At the r2SCAN meta-GGA level, a crystalline NiW electrode on amorphous HfO2, with 2 O/nm² at the interface (remark: a learned potential made the glass; this method failed its lab check) shows an effective work function of 4.379 eV.
At the r2SCAN meta-GGA level, a largely disordered IrMg electrode on amorphous Al2O3, with 4.5 O/nm² at the interface (remark: a learned potential made the glass; this method failed its lab check) shows an effective work function of 4.042 eV.
According to r2SCAN meta-GGA, La on amorphous HfO2 (remark: a learned potential made the glass; this method failed a lab check: effective work function on HfO₂) has an effective work function of 3.217 eV.
At the r2SCAN meta-GGA level, a largely disordered PtTi electrode on amorphous HfO2 (remark: a learned potential made the glass; this method failed its lab check) shows an effective work function of 3.958 eV.
At the r2SCAN meta-GGA level, largely disordered AlCa on amorphous Al2O3 with 4.5 O/nm² between them (remark: a learned potential made the glass; this method failed its lab check) shows an effective work function of 2.975 eV.
At the r2SCAN meta-GGA level, a Mg3Nb electrode on amorphous Al2O3 (remark: a learned potential made the glass; this method failed a lab check: effective work function on HfO₂) shows an effective work function of 3.476 eV.
At the r2SCAN meta-GGA level, a crystalline Mo3TiC4 electrode on amorphous Al2O3, with 7 O/nm² at the interface (remark: a learned potential made the glass; this method failed its lab check) shows an effective work function of 4.689 eV.
At the r2SCAN meta-GGA level, a RuZr electrode on amorphous HfO2 (remark: a learned potential made the glass; this method failed a lab check: effective work function on HfO₂) shows an effective work function of 3.660 eV.
According to r2SCAN meta-GGA, largely disordered AlNi on amorphous Al2O3 with 4.5 O/nm² between them (remark: a learned potential made the glass; this method failed its lab check) has an effective work function of 4.169 eV.
According to r2SCAN meta-GGA, a crystalline Hf3NbN4 electrode on amorphous ZrO2 (remark: a learned potential made the glass; this method failed its lab check) has an effective work function of 3.486 eV.
At the r2SCAN meta-GGA level, a NbNi electrode on amorphous ZrO2 (remark: a learned potential made the glass; this method failed a lab check: effective work function on HfO₂) shows an effective work function of 4.012 eV.
According to r2SCAN meta-GGA, a crystalline Ru electrode on amorphous ZrO2, with 4.5 O/nm² at the interface (remark: a learned potential made the glass; this method failed its lab check) has an effective work function of 5.002 eV.